Computed values

CoNiAu2Sn8 (space group I4/mmm) by DFT-LDA (remark: doubtful: it includes the strain energy of another functional's geometry) → energy of mixing from CoAuSn4 and NiAuSn4 in the P4/mmm structure -0.213 meV/atom